Computed values

We ran r2SCAN+rVV10 on the band of the C-C stretch of CH bonded to two C (mixed with the Si-C stretch of C bonded to two C and Si; bend of CH bonded to two C; the 4th highest in wavenumber of 4 such; one mode per cell) at the reacting site after the step Si-H* + SiPh(OMe)3 → Si-SiPh(OMe)2* + MeOH on H-passivated Si(100)-2×1 surface made up of H–Si–Si–H dimers (A_cell = 1.2 nm²) (remark: the product may have lower forms) and found that its harmonic normal-mode frequency is 1136 cm^-1.
When an Al vacancy near the SiO2/polar-Al0.25Ga0.75N interfaces (Al0.25Ga0.75N (000-1) N-face against SiO2, interface 2, 3.9 Å into Al0.25Ga0.75N, site bonded to 4 N) is calculated with DFT-HSE06 (remark: one site in one model; not converged with the cell's size; an unsure charge correction; this method missed its lab check), the effective correlation energy U for defect charge q = -2 is 0.48 eV.